DFT results

r2SCAN+rVV10//rev-vdW-DF2 gives the conversion of adsorbed CH3OH to adsorbed CH2OH plus adsorbed hydrogen on Ru(0001) covered beforehand by 1.3 DMPD per nm² (1.59 nm² cell, dmpd: 2,4-dimethylpentadienyl) (remark: the same calculation in rev-vdW-DF2 missed its lab check on clean surfaces' barriers; any barrier to entering the layer is left out) a transition-state level on the energy profile, with the gas-phase reactant as zero of -0.12 eV.